Simulation summary

The etch step (*Ge)(*Si)(*SiF)GeF + HF(g) → (*Si)(*SiF)GeF2 + *GeH (HF breaking the Ge-Ge back bond) on F/Si₀.₅Ge₀.₅(100)-(2×1) at a coverage of one F on each dimer atom (at the Ge that starts bonded to F at 1.75, Si at 2.40, Si at 2.47 and Ge at 2.43 Å, whose 2.43 Å bond breaks, 1.22 nm² cell) was studied in RPBE//r²SCAN+rVV10 (remark: r2SCAN+rVV10 missed its lab check on barriers; one random arrangement of the alloy), where its activation energy from the adsorbed state equals 1.76 eV, its barrier height relative to the separated reactants equals 1.63 eV and its backward activation energy E_a,b equals 0.92 eV. The etch step (*Si)3Si(OH) + H2O(g) → (*Si)2Si(OH)2 + *SiH (H2O breaking the Si-Si back bond) on slab of Si(111) in which every first-layer atom is bonded to one OH (1.15 nm² cell) was studied in rev-vdW-DF2//r²SCAN+rVV10 (remark: r2SCAN+rVV10 missed its lab check on barriers), where its activation energy from the adsorbed state equals 1.86 eV, its barrier height relative to the separated reactants equals 1.05 eV and its backward activation energy E_a,b equals 1.48 eV. Within rev-vdW-DF2//r²SCAN+rVV10, the reaction N-Zr(NMe2)3* + N2H4 → N-Zr(NMe2)2(NHNH2)* + HNMe2 (co-reactant's ligand exchange; following N-H* + Zr(NMe2)4 → N-Zr(NMe2)3* + HNMe2; the grafted Zr is bonded to one NH and one NH2 of the surface) on β-Si₃N₄(0001) surface with 6.0 NH₂/nm² and 6.0 NH/nm² (1.50 nm² cell) (remark: r2SCAN+rVV10 missed its lab check on barriers) is found to have an activation energy from the adsorbed state of 1.00 eV, an E_TS relative to the separated reactants of 0.18 eV and a reverse barrier from the adsorbed products of 0.39 eV. The etch step (*O)2SiF2 + Cl(g) → (*O)SiClF2 + *O• (Cl• breaking the Si-O back bond, from the Si side) on F-decorated α-quartz SiO₂(0001), 9.7 F per nm² (1.44 nm² cell) was studied in HSE06-D3(BJ)//r²SCAN+rVV10 with a ωB97M-V cluster correction (remark: r2SCAN+rVV10 missed its lab check on barriers; semilocal DFT tends to lower or remove radicals' barriers), where its activation energy from the adsorbed state equals 1.76 eV, its activation barrier in the reverse direction equals 0.36 eV and its effective activation energy E_a,eff (largest uphill climb from any state to a later one) equals 1.76 eV. The etch step HCl(g) → Cl (on 2 Zr) + H (on 1 O), with the surface's O-Zr formed (HCl splitting its H-Cl bond, starting over Zr and O) on pristine monoclinic ZrO₂(001) (1.07 nm² cell) was studied in r²SCAN+rVV10 (remark: not checked against measurements; no saddle was found; the surface is metastable, as it has a lower form), where its activation energy relative to the start of the reaction path equals 0.00 eV. Within rev-vdW-DF2//r²SCAN+rVV10, the reaction AlMe2* → AlMe* + Me* (further dissociation; following AlMe3 → AlMe2* + Me*; the grafted Al is bonded to two Ge of the surface) on bare p(2×2) reconstruction of Ge(100), dimers buckled (1.28 nm² cell) (remark: not checked against measurements) is found to have an activation energy barrier (E_a) of 0.73 eV and a ΔE‡_rev of 0.83 eV. The reaction GeH4(g) → GeH3* + H* (dissociative adsorption; GeH3 goes to the Ga atom and H to the As atom) at two bonded surface atoms (bare Ga and bare As) on bare GaAs(110) surface (1.35 nm² cell) was studied in HSE06-D3(BJ)//r²SCAN+rVV10 (remark: r2SCAN+rVV10 missed its lab check on barriers), where its activation energy from the adsorbed state equals 1.19 eV, its transition state energy with respect to the isolated reactants equals 0.71 eV, its ΔE‡_rev equals 0.91 eV and its maximum uphill energy along the reaction pathway, from any state to any later one equals 1.19 eV. Within r²SCAN+rVV10, the etch step (*NH)2(*O)SiF + HF(g) → (*NH)2SiF2 + *OH (HF breaking the Si-O back bond) on amorphous Si₂N₂O surface with 1.7 NH₂/nm², 3.4 OH/nm² and 3.4 NH/nm² (at the Si that starts bonded to F at 1.59, O at 1.64, N at 1.69 and N at 1.71 Å, whose 1.64 Å bond breaks, 1.18 nm² cell) (remark: this method missed its lab check on barriers; a higher saddle may lie on the way; its edge-sharing tetrahedra may be unusually reactive; one patch of a glass that a learned potential made; one site of one small amorphous model; the surface is metastable, as it has a lower form) is found to have an activation energy from the adsorbed state of 1.84 eV. Within PBE0-D3(BJ) on r²SCAN+rVV10 geometries, the reaction Nb-O + H2 → Nb-H + H-O of one molecule with one Nb-O bond in glassy Nb₂O₅ (at the bond with the lowest transition state found) (remark: barely checked against measurements; a learned potential made the glass; probably about 0.2 eV too low, to judge by coupled cluster on molecules; the search is unsure in glasses with a metal; reducing the cations instead may be far more favourable; the attacked bond doesn't fully break) is found to have a barrier to reaction from the molecule's energetically most favourable state beside the bond of 0.74 eV. The reaction H2(g) + CH3* → H* + CH4(g) (exchange with a surface group; the molecule's H atom bonds to the surface group's C atom, and the rest of the molecule stays on the surface) at a surface In atom at the trench's edge on otherwise adsorbate-free β2(2×4) InAs(001) (a neighbouring As bears H, 2.96 nm² cell) was studied in RPBE//r²SCAN+rVV10 (remark: not checked against measurements), where its activation energy from the adsorbed state equals 1.52 eV, its transition state energy with respect to the isolated reactants equals 1.58 eV, its reverse barrier from the adsorbed products equals 1.52 eV and its effective energy barrier including the desorption step (largest climb from any state to any later state) equals 1.58 eV. The reaction (O)2Ti(NMe2)2* + H2O → (O)2Ti(NMe2)(OH)* + HNMe2 (co-reactant's ligand exchange; following O-H* + Ti(NMe2)4 → O-Ti(NMe2)3* + HNMe2 and then O-H* + O-Ti(NMe2)3* → (O)2Ti(NMe2)2* + HNMe2; the grafted Ti is bonded to two O of the surface) on anatase TiO₂(001) ALD starting surface with 4.7 terminal hydroxyls (OH) per nm² (1.28 nm² cell) was studied in RPBE//r²SCAN+rVV10 (remark: r2SCAN+rVV10 missed its lab check on barriers; other bonds change too; the starting fragment isn't quite the equation's), where its activation energy from the adsorbed state equals 0.84 eV. The ligand transfer F* + NbCl5 → Cl* + NbFCl4, which hands Cl to a top Al atom (originally bonded to 2 O and 2 F) on amorphous Al2O3 with 7.2 F per nm² (1.11 nm² cell) was studied in ωB97M-V//r²SCAN+rVV10 (remark: r2SCAN+rVV10 missed its lab check on barriers; a higher saddle may lie on the way; one patch of a glass that a learned potential made; the surface is metastable, as it has a lower form), where its activation energy from the adsorbed state equals 0.66 eV, its TS energy relative to separated reactants equals -0.84 eV, its reverse barrier from the adsorbed products equals 0.16 eV and its overall activation barrier including product desorption (maximum energy increase from any state to a subsequent one) equals 1.42 eV. Within RPBE//r²SCAN+rVV10, the reaction N2H4 → NHNH2* + H* (dissociative adsorption) on bare Pt(111) (1.07 nm² cell) (remark: r2SCAN+rVV10 missed its lab check on barriers; its electronic state is in doubt) is found to have an activation energy from the adsorbed state of 1.11 eV, a transition state energy with respect to the isolated reactants of 0.37 eV and a ΔE‡_rev of 0.54 eV. The reaction C(CH3)3* → H* + CH2C(CH3)2(g) (β-hydride elimination; the group's β H atom goes to a surface P atom that is bonded to its site) at the two atoms of one dimer (In-C(CH3)3 and bare P) on otherwise clean (2×4)-reconstructed (001) surface of InP with mixed dimers (2.77 nm² cell) was studied in r²SCAN+rVV10 (remark: not checked against measurements), where its activation energy barrier (E_a) equals 1.16 eV and its reverse barrier from the adsorbed products equals 1.31 eV. The reaction O-H* + O-AlEt2* → (O)2AlEt* + C2H6 (later ligand exchange; following O-H* + AlEt3 → O-AlEt2* + C2H6; the grafted Al is bonded to one O and one OH of the surface) on hydroxylated hexagonal-phase La₂O₃ (0001) (OH coverage = 10.0 nm⁻²) (1.20 nm² cell) was studied in ωB97M-V//r²SCAN+rVV10 (remark: r2SCAN+rVV10 missed its lab check on barriers; may be largely strain; other bonds change too), where its activation energy barrier (E_a) equals 1.28 eV and its reverse barrier from the adsorbed products equals 1.94 eV. The etch step (*F)(*NH)AlF2 → the surface without it + AlF3(g) (AlF3 leaving; once the site has reacted with 3 HF) on bare AlN(10-10) (0.93 nm² cell) was studied in rev-vdW-DF2//r²SCAN+rVV10 (remark: not checked against measurements; a higher saddle may lie on the way; it's only for a move to another site; the saddle may be that of another motion), where its kinetic barrier relative to an intermediate state equals 0.19 eV, its reverse barrier from the adsorbed products equals 0.19 eV and its overall E_a (max. rise from any state to a later one, incl. desorption) equals 3.72 eV. The reaction OH* + EtSH → SEt* + H2O (surface group's replacement) on amorphous InGaZnO4 with 6.9 OH per nm² (1.16 nm² cell) was studied in RPBE//r²SCAN+rVV10 (remark: not checked against measurements; one patch of a glass that a learned potential made), where its activation energy from the adsorbed state equals 0.46 eV, its E_TS relative to the separated reactants equals 0.84 eV and its reverse barrier from the adsorbed products equals 0.64 eV. The reaction Si-O + HF → Si-F + H-O of one molecule with one Si-O bond in glassy La₂Si₂O₇ (at one 1.66 Å bond picked as typical, with the attacked Si bonded to 4 O, and the leaving O to 2 Si at an angle of 118° to the bond) was studied in PBE0-D3(BJ) on r²SCAN+rVV10 geometries (remark: barely checked against measurements; a learned potential made the glass; other bonds change too; probably about 0.2 eV too low, to judge by coupled cluster on molecules; the search is unsure in glasses with a metal; the highest of 2 saddles; includes the molecule's move from another atom, where it may react more easily; the attacked bond doesn't fully break), where its barrier to reaction from the molecule's energetically most favourable state beside the bond equals 0.60 eV. The ligand transfer O* + TaF5 → O-TaF4* + F*, which hands F to a top In atom (originally bonded to 5 O) on bare bixbyite In2O3(111) (1.78 nm² cell) was studied in HSE06-D3(BJ)//r²SCAN+rVV10 (remark: not checked against measurements; a higher saddle may lie on the way; the barrier may be largely the molecule's release from another site; the ligand ends on another atom), where its activation energy from the adsorbed state equals 1.19 eV, its TS energy relative to separated reactants equals -1.66 eV, its activation barrier in the reverse direction equals 0.51 eV and its effective activation energy E_a,eff (largest uphill climb from any state to a later one) equals 1.19 eV. The ligand transfer F* + BCl3 → Cl* + BFCl2, which hands Cl to a top Sn atom (originally bonded to 6 F; already with 2 Cl in place of as many F) on SnF4(001) (1.65 nm² cell) was studied in ωB97M-V//r²SCAN+rVV10 (remark: r2SCAN+rVV10 missed its lab check on barriers), where its activation energy from the adsorbed state equals 0.58 eV, its TS energy relative to separated reactants equals 0.26 eV and its reverse barrier from the adsorbed products equals 0.08 eV. Within RPBE//r²SCAN+rVV10, the reaction O-H* + Si2H6 → O-SiH3* + SiH4 (first ligand exchange) on monoclinic HfO₂(1̄11) hydroxylated to 2.3 terminal OH/nm² and 2.3 bridging OH/nm² (1.31 nm² cell) (remark: r2SCAN+rVV10 missed its lab check on barriers) is found to have an energy barrier, largest rise from a minimum to a saddle point of 0.90 eV, an E_TS relative to the separated reactants of 1.17 eV, a reverse E_a, largest rise from a local minimum to a saddle along the reverse path of 1.63 eV and an overall E_a (max. rise from any state to a later state, incl. desorption) of 1.17 eV. Within HSE06-D3(BJ)//r²SCAN+rVV10, the reaction PH2* → PH* + H* (decomposition of an adsorbed fragment; the group's H moves to a surface C atom that is bonded to its site) at the two atoms of one dimer (C-PH2 and bare C) on diamond(001)-2×1, otherwise covered with H (1.01 nm² cell) (remark: r2SCAN+rVV10 missed its lab check on barriers) is found to have an activation energy barrier (E_a) of 0.70 eV and a ΔE‡_rev of 1.78 eV. Within rev-vdW-DF2 on r²SCAN+rVV10 geometries, the reaction Si-O + H2 → Si-H + H-O of one molecule with one Si-O bond in glassy MgSiO₃ (at one 1.63 Å bond picked as typical, with the attacked Si bonded to 4 O, and the leaving O to 1 Si and 2 Mg at angles of 117° and 125° to the bond) (remark: barely checked against measurements; a learned potential made the glass; other bonds change too; probably about 0.2 eV too low, to judge by coupled cluster on molecules; the search is unsure in glasses with a metal; the highest of 3 saddles; includes the molecule's move from another atom, where it may react more easily; a higher saddle may lie on the way) is found to have a barrier to reaction from the molecule's energetically most favourable state beside the bond of 1.95 eV. The reaction P=O + HCl → P(Cl)-OH of one molecule with one P=O bond in borophosphosilicate glass (BPSG) with 3 B and 2 P atoms per 14 Si atoms (Si₂₈B₆P₄O₇₅ cell) (at the bond with the lowest transition state found) was studied in r²SCAN+rVV10 (remark: barely checked against measurements; the glass is a bond-switching model; probably about 0.2 eV too low, to judge by coupled cluster on molecules; the molecule may have easier ways to react), where its barrier to reaction from the molecule's energetically most favourable state beside the bond equals 0.99 eV. Within ωB97M-V//r²SCAN+rVV10, the ligand transfer O* + SF4 → O-SF3* + F*, which hands F to a top Sc atom (originally bonded to 5 O) on bare bixbyite Sc2O3(111) (1.67 nm² cell) (remark: not checked against measurements; a barrierless path may exist; the ligand ends on another atom) is found to have an activation energy from the adsorbed state of 0.01 eV, a TS energy relative to separated reactants of -0.87 eV and an activation barrier in the reverse direction of 0.99 eV. The etch step HCl(g) → Cl (on 3 Ni) + H (on 3 Ni) (HCl breaking its H-Cl bond) on clean (111) surface of nickel (0.83 nm² cell) was studied in r²SCAN+rVV10 (remark: not checked against measurements; no saddle was found), where its activation energy from the initial state equals 0.00 eV. Within RPBE//r²SCAN+rVV10, the ligand transfer F* + B(CH3)3 → CH3* + BF(CH3)2, which hands CH3 to a top Al atom (originally bonded to 6 F) on α-AlF₃(011̄2) at its sixfold-coordinated site (1.92 nm² cell) (remark: r2SCAN+rVV10 missed its lab check on barriers; a higher saddle may lie on the way; the saddle may be that of another motion) is found to have an activation energy from the adsorbed state of 1.06 eV, a TS energy relative to separated reactants of 1.32 eV and a reverse barrier from the adsorbed products of 1.08 eV. Within r²SCAN+rVV10, the ligand transfer Cl* + HCOOH → HCOO* + HCl, which hands HCOO to a top La atom (originally bonded to 8 Cl) on LaCl3(10-10) (1.96 nm² cell) (remark: this method missed its lab check on barriers) is found to have an activation energy from the adsorbed state of 1.34 eV, a TS energy relative to separated reactants of 0.21 eV and a reverse barrier (from the adsorbed state) of 0.85 eV. The reaction Zn(C2H5)2(g) → ZnC2H5* + C2H5* (dissociative adsorption; ZnC2H5 goes to the Sb atom and C2H5 to the Ga atom) at two bonded surface atoms (bare Ga and bare Sb) on clean GaSb(110) (1.58 nm² cell) was studied in r²SCAN+rVV10 (remark: this method missed its lab check on barriers), where its activation energy from the adsorbed state equals 0.09 eV, its transition state energy with respect to the isolated reactants equals -0.79 eV, its ΔE‡_rev equals 0.55 eV and its maximum uphill energy along the reaction pathway, from any state to any later one equals 0.09 eV. Within r²SCAN+rVV10, the reaction O-H* + O-Ta(NMe2)4* → (O)2Ta(NMe2)3* + HNMe2 (later ligand exchange; following O-H* + Ta(NMe2)5 → O-Ta(NMe2)4* + HNMe2; the grafted Ta is bonded to one O and one OH of the surface) on amorphous Ta₂O₅ with an areal OH density of 4.7 groups/nm² (1.27 nm² cell) (remark: this method missed its lab check on barriers; one patch of a glass that a learned potential made) is found to have an activation energy from the start of the reaction path of 0.00 eV, a reverse barrier from the adsorbed products of 0.89 eV and an effective energy barrier including the desorption step (largest climb from any state to any later state) of 1.13 eV. Within rev-vdW-DF2//r²SCAN+rVV10, the ligand transfer F* + SiH4 → H* + SiH3F, which hands H to a top Ga atom (originally bonded to 3 F and 2 O) on fluorinated β-Ga2O3(010), with 11.6 F per nm² (1.37 nm² cell) (remark: r2SCAN+rVV10 missed its lab check on barriers; the surface is metastable, as it has a lower form) is found to have an activation energy from the adsorbed state of 0.47 eV, a TS energy relative to separated reactants of -0.06 eV, a reverse barrier from the adsorbed products of 0.90 eV and an overall activation barrier including product desorption (maximum energy increase from any state to a subsequent one) of 0.62 eV.